Computed values

| compound | case | theory | remark | result |
|---|---|---|---|---|
| C at the Rh(111)/β-Si3N4(0001) coincidence interface | Γ = 1/1.56 atoms/nm², 25:3 interface supercell, twisted by 30°, Si3N4 lattice strained 2% and 2% | r²SCAN | not checked against measurements; an idealized interface, with no sites tried inside the Si3N4 | lowest segregation energy, referenced to an interstitial site in bulk Rh (negative values favour segregation) -0.89 eV |
| B at the coincidence interface of Rh(111) with two sheets of graphene | most stable interstitial site, one solute atom per 0.81 nm², matched at 13:16 surface cells, rotated by 13.9°, graphene strained by -1.6% and -1.6% | r2SCAN+rVV10 | not checked against measurements; an idealized interface, with no sites tried inside the graphene | E_seg vs. interstitial solute in bulk Rh (E_seg < 0: segregation favored) -0.49 eV |
| nitrogen impurity at the CSL Σ3 (112)[1-10] symmetric tilt boundary in face-centred cubic rhodium | one segregated atom for every 0.71 nm² of boundary | PBEsol | the same calculation in r2SCAN missed its lab check | lowest segregation energy, referenced to an interstitial site in bulk Rh (negative values favour segregation) -0.74 eV |
| B at the Rh/TaN coincidence phase boundary, (111) plane of Rh against the Ta-terminated (0001) plane of WC-type TaN | energetically preferred interstitial site, solute coverage of one atom per 1.00 nm², surface unit cells matched 16:13, relative rotation 13.9°, 1.5% and 1.5% strain on TaN | r²SCAN | not checked against measurements; an idealized interface, with no sites tried inside the TaN | E_seg vs. interstitial solute in bulk Rh (E_seg < 0: segregation favored) -0.27 eV |
| H segregant at the O-terminated Rh(111)/SiO2(0001) coincidence interface (SiO2 as α-quartz) | Γ = 1/0.81 atoms/nm², 13:4 interface supercell, twisted by 13.9°, SiO2 lattice strained -1.5% and -1.5% | PBEsol | not checked against measurements; an idealized interface, with no sites tried inside the SiO2 | lowest segregation energy, referenced to an interstitial site in bulk Rh (negative values favour segregation) -1.04 eV |
| oxygen at the coincidence-lattice interface of rhodium (111) with the nitrogen-terminated (111) face of TiN | on the most strongly compressed Rh site, 1.00 nm²/solute, 16:13 matched surface cells, rotated 13.9°, TiN strained by -0.4%/-0.4% | r²SCAN | not checked against measurements; an idealized interface, with no sites tried inside the TiN | E_seg vs. interstitial solute in bulk Rh (E_seg < 0: segregation favored) -0.82 eV |
| boron at the coincidence interface joining Rh(111) to bcc Ta(110) | Γ = 1/0.75 atoms/nm², 6:5 interface supercell, twisted by 19.5°, Ta lattice strained -0.4% and -2.4% | r²SCAN | not checked against measurements; an idealized interface, with no sites tried inside the Ta | lowest segregation energy, referenced to an interstitial site in bulk Rh (negative values favour segregation) -0.25 eV |
| oxygen at the coherent Rh(111)//Ru(0001) interphase boundary | Γ = 1/0.75 atoms/nm², 1:1 interface supercell, twisted by 0°, Ru lattice strained -0.6% and -0.6% | PBEsol | not checked against measurements; an idealized interface, with no sites tried inside the Ru | lowest segregation energy, referenced to an interstitial site in bulk Rh (negative values favour segregation) -0.20 eV |
| O at the coincidence boundary between Rh (111) and hexagonal wurtzite AlN (000-1) terminated by N | Γ = 1/0.75 atoms/nm², 4:3 interface supercell, twisted by 30°, AlN lattice strained -0.1% and -0.1% | RPBE | not checked against measurements; an idealized interface, with no sites tried inside the AlN | lowest segregation energy, referenced to an interstitial site in bulk Rh (negative values favour segregation) -1.38 eV |
| N at the coincidence boundary between Rh (111) and Ti (0001) | Γ = 1/1.00 atoms/nm², 16:13 interface supercell, twisted by 13.9°, Ti lattice strained 1.6% and 1.6% | r²SCAN | not checked against measurements; an idealized interface, with no sites tried inside the Ti; a lower, rearranged form isn't counted | lowest segregation energy, referenced to an interstitial site in bulk Rh (negative values favour segregation) -3.76 eV |